- GaZrSe (P4/nmm), (001) surface: r2SCAN work function 4.99 eV